DFT results

NiCp2 adsorbed on Ni/Si-terminated NiSi(111) precovered with 2.6 H per nm², 1.54 nm² of surface per periodic cell | rev-vdW-DF2 | Bader charge on the adsorbate (net): -0.96 e | adsorption-induced work function change: -0.47 eV | top harmonic vibrational frequency of the adsorbed species: 3157 cm⁻¹
bare Cu(111), reaction [C2H2N3]* + HfCl4 → Cl* + [C2H2N3]HfCl3* at a full inhibitor layer of 1,2,4-triazole (bound by triazole → C2H2N3* + ½ H2; 5.4 per nm²), 1.48 nm² cell, gas at 10 Pa | transition-state theory on optB88-vdW//r²SCAN+rVV10 (remark: not checked against measurements; from a constrained structure, not a true saddle; the top may be a constrained point on the way into the layer; with estimated vibrations) | log10 k_fwd (k_fwd in s⁻¹, adsorbed reactant) at 250 °C: 1.2
4H-silicon carbide, diffusion of the O_{C}-Vac_{C} complex, path: the lowest for long-range travel within one plane, charge +2 | r2SCAN (remark: a rival form or path lies close; it may have changed its form; not checked against measurements) | diffusion barrier at +2% equibiaxial strain in the (001) plane: 4.465 eV
the gas-phase reaction HN(CH3)2 + cyclo[OSiH2OSiH2OSiH2OSiH2] → CH3N(CH3)SiH2OSiH2OSiH2OSiH2OH, second reactant: a molecular model of a siloxane ring of four Si; surface modeled: silica | ωB97X-D3(BJ) | Hirshfeld charge of the reaction-site Si atom in the product: 0.45 e
the reaction N2* → 2 N* on Co/Si-terminated CoSi2(110) | optB88-vdW//rev-vdW-DF2 (remark: the same calculation in rev-vdW-DF2 missed its lab check; a much lower path may exist) | E_a from the adsorbed reactant: 1.82 eV | transition-state level on the energy profile, with the gas-phase reactant as zero: 1.14 eV
reaction Al(N(CH3)2)* + H* → Al* + HN(CH3)2* on Al-terminated γ-TiAl(110) | harmonic transition-state theory on r²SCAN+rVV10//rev-vdW-DF2 (remark: the same calculation in rev-vdW-DF2 missed its lab check on barriers; the slab's lower magnetic state isn't used) | log10 of the forward reaction rate per site in s⁻¹ at unit coverages and 200 °C: -5.1 | log10 of the forward reaction rate per site in s⁻¹ at unit coverages and 300 °C: -1.8 | log10 of the forward reaction rate per site in s⁻¹ at unit coverages and 400 °C: 0.6 | log10 of the reverse rate constant in s⁻¹ at 300 °C, per site at unit coverages: 6.4
InP(110) (clean surface), C atom (bonded to 2 H, O and C) of intact adsorbed EtOH, adsorbate coverage of 0.68 per nm² | PBEsol ΔSCF on r²SCAN+rVV10 geometries (remark: not checked against measurements) | core-level C 1s binding-energy shift (relative to C bonded to 2 H, O and C in gaseous EtOH): -0.65 eV
an isolated pair of neutral Co and Bi atoms, lowest electronic state found, relative to the separate atoms | scalar-relativistic r²SCAN (remark: not checked against measurements; r2SCAN's free Co atom has a configuration that isn't the lowest in CCSD(T); lacks spin-orbit coupling, which matters here) | interaction potential at an internuclear distance of 1.6 Å: 12.67 eV | interaction potential at an internuclear distance of 1.8 Å: 3.677 eV | interaction potential at an internuclear distance of 2 Å: -0.035 eV | interaction potential at an internuclear distance of 2.2 Å: -1.425 eV
normal O site near the interface of an amorphous Al2O3 film on amorphous InGa3Zn2O8, 4.0 Å into the amorphous InGa3Zn2O8 from interface 1, total charge +1, reaction: O-H → H on another O, sought towards the channel's middle | HSE06 (remark: one path at one site in one model; not checked against measurements) | forward reaction barrier: 0.05 eV
the gas-phase silylation MoO2Cl2 + SiH4 → MoO2(SiH3)Cl + HCl | transition-state theory with Eckart tunneling on PW6B95-D3(BJ)//ωB97X-D3(BJ) (remark: not checked against measurements) | log10 k at 100 °C (high-pressure limit, k in cm³ molecule⁻¹ s⁻¹): -35.4 | log10 k at 200 °C (high-pressure limit, k in cm³ molecule⁻¹ s⁻¹): -30.6 | log10 k at 300 °C (high-pressure limit, k in cm³ molecule⁻¹ s⁻¹): -27.4 | log10 k at 400 °C (high-pressure limit, k in cm³ molecule⁻¹ s⁻¹): -25.1
isolated neutral N–Lu diatomic system, lowest of the calculated electronic states | scalar-relativistic r²SCAN | HOMO energy at 0.5 Å: -3.35 eV | HOMO energy at 0.6 Å: -3.41 eV | HOMO energy at 0.7 Å: -2.90 eV | HOMO energy at 0.8 Å: -3.58 eV | HOMO energy at 0.9 Å: -3.46 eV | HOMO energy at 1 Å: -3.36 eV
β-Si3N4 (0001) with surface densities of 6.0 nm⁻² for NH2 and 6.0 nm⁻² for NH, Hf atom (bonded to 4 O, and to N of the surface) of intact adsorbed Hf(OMe)4, adsorbate coverage of 0.67 per nm² | r²SCAN on r²SCAN+rVV10 geometries | ground-state partial charge on Hf from Bader analysis: 2.58 e | net Bader charge of the core-ionized hafnium atom, core-hole charge included: 2.72 e | change in adsorbate Bader electron population from the ground state to the core-hole state (overestimates electron transfer): 0.15
gas-phase reaction Se(SiMe3)2 + H2O → Se(SiMe3)(OH) + SiHMe3 | transition-state theory on PBE0-D3(BJ) (remark: not checked against measurements; the barrier from the reactants' complex may be much higher) | decadic logarithm of the rate per molecule (s⁻¹) at T = 200 °C with 100 Pa of the co-reactant: -38.8 | decadic logarithm of the rate per molecule (s⁻¹) at T = 300 °C with 100 Pa of the co-reactant: -31.4 | decadic logarithm of the rate per molecule (s⁻¹) at T = 400 °C with 100 Pa of the co-reactant: -26.3
CH2NCH* decomposition to CH2NC* + H* over Mo/N-terminated β-Mo2N(001) | optB88-vdW//rev-vdW-DF2 (remark: not checked against measurements; the program warned about an electronic state) | ΔE of reaction with adsorbates at infinite separation: 0.22 eV
a shorted capacitor of polar (Pca21) Hf0.5Zr0.5O2 (001) between Ti-ended TiB2(0001) electrodes, 8 cation planes thick, ordered alloy, AlB2-type TiB2 strained to fit the film, abrupt single-domain model, polarization counted from cubic fluorite | RPBE on r²SCAN+rVV10 geometries (remark: the same calculation in HSE06 missed its lab check; a band edge is near the Fermi level in r2SCAN+rVV10, so carriers may spill into the film) | n-type SBH (polarization away from the interface): 0.71 eV | electron barrier height for polarization directed toward the interface: 0.17 eV | hole SBH at the interface on the tail side of the polarization vector: 3.43 eV | Schottky barrier for holes Φ_Bp (P toward the contact): 3.97 eV
acac adlayer/RhAl(110) (Al/Rh termination), 1.77 nm² cell, acac: acetylacetonate | optB88-vdW//rev-vdW-DF2 (remark: not checked against measurements; the surface itself rearranges; at best metastable in rev-vdW-DF2) | integral formation energy per adsorbate at 5.1 nm⁻² coverage, vs. CH4(g), H2O(g) and H2(g): 4.58 eV
isolated neutral He–Fe diatomic system, classical trajectories on the repulsive branch of the lowest potential curve found, at the stated c.m. energy | scalar-relativistic r²SCAN (remark: not checked against measurements) | σ_m at 100 eV: 1.14 Å² | σ_m at 300 eV: 0.554 Å² | σ_m at 1000 eV: 0.221 Å² | σ_m at 3000 eV: 0.0760 Å²
AlN (wurtzite), Zn content 16.7% and Ti content 16.7% of cation sites, (0001) film, biaxial strain ε = -1%, one Al32Zn8Ti8N48 quasirandom cell, no domain walls | r2SCAN (remark: not checked against measurements) | piezoelectric modulus e33: 1.27 C/m² | piezoelectric modulus e31: -0.58 C/m² | piezoelectric modulus e15: -0.28 C/m² | effective piezoelectric stress coefficient e31,f of a clamped film: -1.06 C/m²
amorphous indium gallium zinc oxide with an atomic ratio of In:Ga:Zn = 2:1:1, O atom (bonded to 4 In at 2.11 to 2.27 Å), defect-free quenched configuration #2 | r²SCAN with semicore states (remark: such values missed their lab check; a learned potential made the glass) | ¹⁷O quadrupolar coupling constant C_Q: -2.44 MHz
silicon, pair made of Al on a lattice site and Li at an interstitial site (Al_{Si}–Li_{i}), minimum-energy configuration at every charge state | HSE06 | relaxation volume of the defect with charge 0: 10.6 Å3 | rate of change of formation energy with (001) in-plane biaxial tensile strain at charge 0: -82 meV/% | dE_f/dε for uniaxial stress ∥ [110] (ε > 0 in tension, q = 0, min. over orientations): -44 meV/% | rate of change of the formation energy with uniaxial-stress tensile strain along [110], q = 0, highest value over orientations: -32 meV/%
amorphous indium gallium zinc oxide with an atomic ratio of In:Ga:Zn = 4:2:3, Ga atom (bonded to 4 O at 1.79 to 1.87 Å), defect-free quenched configuration #4 | r2SCAN (remark: such values missed their lab check; a learned potential made the glass) | NQCC C_Q for Ga-71: 16.7 MHz | EFG tensor asymmetry: 0.68
amorphous HfO2 with 6.7 OH per nm², reaction [C6H6N]* + HfCp2Cl2 → Cl* + [C6H6N]Hf(C5H5)2Cl (HfCp2Cl2 = dichlorobis(cyclopentadienyl)hafnium) at a full inhibitor layer of aniline (bound by aniline + OH* → C6H6N* + H2O; 4.2 per nm²), 1.19 nm² cell, gas at 10 Pa | transition-state theory on optB88-vdW//r²SCAN+rVV10 (remark: not checked against measurements; one patch of a glass that a learned potential made; with estimated vibrations) | Arrhenius activation energy for reaction from the adsorbed state (250 °C): 2.11 eV | log10 k_fwd (k_fwd in s⁻¹, adsorbed reactant) at 250 °C: -6.9 | log10 of the reverse rate constant in s⁻¹ at 250 °C: -5.4 | Arrhenius activation energy for product desorption into the gas phase at 250 °C: 1.33 eV | log10(k_des/s⁻¹) of the gaseous product at 250 °C: 5.1 | log10 of the reaction probability per impingement at T = 250 °C: -17.0
β-gallium oxide [C2/m, #12], Ca-on-Ga substitution (Ca_{Ga}), minimum-energy configuration at every charge state | HSEsol (remark: not checked against measurements) | defect relaxation volume in charge state -1 at E_F = E_VBM: 12.2 Å3 | relaxation volume in charge state -1 with the Fermi level at the conduction band minimum: 5.1 Å3 | linear strain dependence of the formation energy under in-plane biaxial tension on (001), defect charge -1, Fermi level pinned at the valence band edge: -222 meV/% | strain coefficient of the formation energy for uniaxial stress along [100], tension positive, charge state q = -1, E_F = VBM: -48 meV/%
amorphous In-Zn oxide (In:Zn = 1:2), In atom (bonded to 5 O; 3.98 Å from the defect) at an O vacancy holding one H (charge -1; as H on metal; the missing O was bonded to 1 In and 3 Zn; nearest metals In at 1.9 Å, Zn at 1.9 Å, Zn at 2.3 Å, Zn at 2.4 Å and Zn at 3.6 Å) | HSE06 on r²SCAN geometries (remark: such values missed their lab check, which had only other elements; a learned potential made the glass; it may ionize in a larger cell; metals trap two of the electrons, and in HSE06 such forms are almost never as stable as charge +1) | nuclear quadrupole interaction constant C_Q(¹¹⁵In): -191 MHz